| Crystal | Symmetry | Method | Nearest neighbours (Y–Ru) [Å] | Nearest neighbours (Y–Cu) [Å] |
|---|---|---|---|---|
| Cu$_3$RuY$_4$ | P4/mmm, #123 | DFT (r2SCAN) | 2.94 | 2.98 |